Computed values

the reaction cyclo[C(CHC)CHCCHCHCH]* → cyclo[C(CHC)CCCHCHCH]* + H* on Ru(10-11) was studied in optB88-vdW//rev-vdW-DF2 (remark: not checked against measurements), where its reaction energy with each species adsorbed separately equals -0.15 eV.
Within RPBE//rev-vdW-DF2, the reaction RhCp(CO)2* + O* → Rh(cyclo[CCHCHCHCH])(CO)2* + OH* on Rh(111) (remark: this method puts whole depositions too far uphill; a ligand is bound by another atom than usual) is found to have a reaction energy with each species adsorbed separately of 0.18 eV.
cyclo[CH2CH2CH2CH2CHCH]_ads → cyclo[CH2CH2CH2CHCHCH]_ads + H_ads at the molybdenum (321) surface was studied in RPBE//rev-vdW-DF2 (remark: not checked against measurements), where its reaction energy with each species adsorbed separately equals -0.71 eV.
the reaction SiF* → F* + Si* on Si-terminated C54-TiSi2(111) precovered with 8.8 Si per nm² (slab cell with a surface area of 1.36 nm²) was studied in rev-vdW-DF2 (remark: not checked against measurements), where its reaction energy with each species adsorbed separately equals 0.11 eV.
the reaction CH3CNCH3* → CH3NCCH2* + H* on Cu(111) was studied in r2SCAN+rVV10//rev-vdW-DF2 (remark: not checked against measurements), where its reaction energy with each species adsorbed separately equals 0.63 eV.
Si3H8* -> SiH3SiHSiH3* + H* on δ-Ni2Si(100) with Ni termination, in the b < a < c setting was studied in rev-vdW-DF2 (remark: not checked against measurements; an adsorbate has partly split; a bond is so stretched that an adsorbate may be little more than its pieces), where its reaction energy with each species adsorbed separately equals -0.78 eV.
CH3CH(a) → CH2CH(a) + H(a) on the Si-terminated (10-12) face of TaSi2 was studied in RPBE//rev-vdW-DF2 (remark: not checked against measurements), where its reaction energy with each species adsorbed separately equals 0.17 eV.
loss of one O atom from adsorbed MoO2 to the surface, forming MoO* and O*, on Si-terminated MoSi2(112) in the tetragonal phase was studied in r2SCAN+rVV10//rev-vdW-DF2 (remark: this method puts whole depositions too far uphill), where its reaction energy with each species adsorbed separately equals 0.42 eV.
The reaction Si-O + H2O → Si-OH + H-O of one molecule with one Si-O bond in phosphorus-doped oxide (PSG) with 1 P per 8 Si (Si32P4O74 cell) (for one representative 1.62 Å Si–O bond, attacked Si coordinated by 4 O, leaving O by 2 Si, Si–O–Si angle 148°) was studied in rev-vdW-DF2 on r2SCAN+rVV10 geometries (remark: the same calculation in r2SCAN+rVV10 missed its lab check on reaction energies; the glass is a bond-switching model), where its overall reaction energy from the free gas molecule and guest-free glass to the product (negative if downhill) equals 0.46 eV.
Within optB88-vdW//rev-vdW-DF2, the reaction Ir(EtCp)(chd)* + O* → Ir(cyclo[C(CHCH3)CHCHCHCH])(chd)* + OH* on Ir(111) (chd: 1,3-cyclohexadiene) (remark: this method puts whole depositions too far uphill) is found to have a reaction energy with each species adsorbed separately of -2.52 eV.
The reaction N-H* + HfCp(NMe2)3 → N-Hf(C5H5)(NMe2)2* + HNMe2 (HfCp(NMe2)3 = (cyclopentadienyl)tris(dimethylamido)hafnium) at a full inhibitor layer of acetic acid (bound by AcOH + NH2* → C2H3O2* + NH3; 4.3 per nm²) on non-crystalline Si3N4 with 4.3 surface NH2 and 4.3 surface NH per square nanometer (in-plane cell area 1.16 nm²) was studied in r2SCAN+rVV10 (remark: not checked against measurements; its edge-sharing tetrahedra may be unusually reactive; one patch of a glass that a learned potential made; the slab has a lower form), where its reaction energy from the separated reactants to the separated products equals 0.28 eV.
Within optB88-vdW//rev-vdW-DF2, HCO* -> CO* + H* on γ-TiAl(110) with Al termination (remark: not checked against measurements) is found to have a reaction energy with each species adsorbed separately of -0.10 eV.
the elementary step Ta(HBr)(NH2)(ad) → Ta(NH2)(ad) + HBr(ad) on ε-TaN(10-11) terminated by N atoms was studied in rev-vdW-DF2 (remark: this method puts whole depositions too far uphill), where its reaction energy with each species adsorbed separately equals -0.13 eV.
Within rev-vdW-DF2//r2SCAN+rVV10, the reaction O-H* + O-Hf(NEtMe)3* → (O)2Hf(NEtMe)2* + HNEtMe (later ligand exchange; following O-H* + Hf(NEtMe)4 → O-Hf(NEtMe)3* + HNEtMe; the grafted Hf is bonded to one O of the surface) on Si(100)-(2×1) with 0.5 ML OH and 0.5 ML H, one of each per dimer, every OH on the same side of the dimer row (in-plane supercell area 1.18 nm²) (remark: not checked against measurements) is found to have a ΔEr at the best site identified, products at infinite separation of -0.15 eV.
Within RPBE//rev-vdW-DF2, bond cleavage in CH2N* yielding HCN* and H* on the Mo/N-terminated (001) facet of β-phase Mo2N (remark: not checked against measurements) is found to have a reaction energy with each species adsorbed separately of 0.17 eV.
Within ωB97M-V//r2SCAN+rVV10, the reaction O-Hf(NEtMe)3* + NH3 → O-Hf(NH2)(NEtMe)2* + HNEtMe (co-reactant's ligand exchange; following O-H* + Hf(NEtMe)4 → O-Hf(NEtMe)3* + HNEtMe; the grafted Hf is bonded to one O and one OH of the surface) on α-cristobalite SiO2(101) with single silanols (one OH per surface Si) at 4.9 per nm² (in-plane supercell area 1.63 nm²) (remark: not checked against measurements; other bonds change too) is found to have a reaction energy from separated reactants to separated products of -1.85 eV and a reaction energy from separated reactants to adsorbed products, before desorption of -0.73 eV.
the reaction dmap* + HI* → Hdmap* + I* on Ni(111) (Hdmap: 1-dimethylamino-2-propanol, dmap: 1-dimethylamino-2-propoxide) was studied in optB88-vdW//rev-vdW-DF2 (remark: not checked against measurements), where its reaction energy with each species adsorbed separately equals -1.15 eV.
The reaction Mo(MeCp)(CO)2(NO) → Mo(MeCp)(CO)(NO)* + CO (Mo(MeCp)(CO)2(NO) = dicarbonyl(methylcyclopentadienyl)(nitrosyl)molybdenum) at a full inhibitor layer of aniline (bound by aniline + OH* → C6H6N* + H2O; 4.5 per nm²), less one molecule per cell, on amorphous Al2O3 with 7.2 OH per nm² (1.11 nm² cell) was studied in r2SCAN+rVV10 (remark: not checked against measurements; one patch of a glass that a learned potential made; the slab has a lower form), where its reaction energy from the separated reactants to the separated products equals 1.88 eV.
Within rev-vdW-DF2//r2SCAN+rVV10, the reaction H* + H* → H2(g) (recombinative desorption) at neighbouring atoms of two dimers in one row (Si-H and Si-H) on otherwise clean Si0.75Ge0.25(001)-2×1 (2.41 nm² cell) (remark: not checked against measurements; one random arrangement of the alloy) is found to have a reaction energy including product desorption of 1.54 eV, a ΔE_rxn (adsorbed products, before desorption) of 1.48 eV and an energy needed to release the adsorbed product into the gas phase of 0.07 eV.
Within r2SCAN+rVV10//rev-vdW-DF2, the conversion of surface-bound cyclopentadienyl into surface-bound cyclo[CCHCHCHCH] and an adsorbed hydrogen atom on the Ni/Si-terminated (111) face of NiSi (remark: not checked against measurements) is found to have a reaction energy with each species adsorbed separately of 0.31 eV.
the reaction SiH2Cl2* → SiH2Cl* + Cl* on Si-terminated CoSi2(111) precovered with 6.3 CH2CHCH2 per nm² (slab cell with a surface area of 1.12 nm²) was studied in rev-vdW-DF2 (remark: not checked against measurements; the surface itself rearranges; the layer rearranges into a higher form than its reference, and a lower one may exist; the search may have missed a lower arrangement of the layer), where its reaction energy with each species adsorbed separately equals 0.75 eV.
Within rev-vdW-DF2//r2SCAN+rVV10, the reaction Br* + H* → HBr(g) (recombinative desorption) at the two atoms of one dimer (Ge-Br and Ge-H) on Ge(001)-(2×1) with no spectator adsorbates around the reaction site (in-plane supercell area 2.56 nm²) (remark: not checked against measurements) is found to have a reaction energy including product desorption of 1.74 eV.
Within HSE06-D3(BJ)//r2SCAN+rVV10, the reaction In (second layer) + Ge (top layer) → In (top layer) + Ge (second layer) (direct exchange between the top two layers; the two bonded atoms swap places directly, with no adatom or vacancy to help) on clean Si(001)-2×1 terminated by a monolayer of Ge (in-plane supercell area 2.36 nm²) (remark: not checked against measurements; its electronic state is in doubt) is found to have an energy change of the reaction of -0.72 eV.
Within rev-vdW-DF2 on r2SCAN+rVV10 geometries, the reaction Si-F + HBr → Si-Br + HF of one molecule with one Si-F bond in fluorosilicate glass (SiOF) with 7% F (modelled as Si36F8O68) (mean over 3 typical bonds) (remark: the same calculation in r2SCAN+rVV10 missed its lab check on reaction energies; the glass is a bond-switching model) is found to have a final-state energy relative to the free reactant molecule and pristine glass (by-product in the gas phase, negative if exoergic) of 0.70 eV.